DFT results

formula  system  theory  remark  log10 of an upper bound on the high-pressure rate constant in s⁻¹ (200 °C)  log10 of an upper bound on the high-pressure rate constant in s⁻¹ (300 °C)  log10 of an upper bound on the high-pressure rate constant in s⁻¹ (400 °C)
gas-phase reaction SnF4(py) → SnF4 + pyridine  py: pyridine  a collision-limit estimate on ωB97M(2)//PBE0-D3(BJ)  not checked against measurements  4.0  6.5  8.2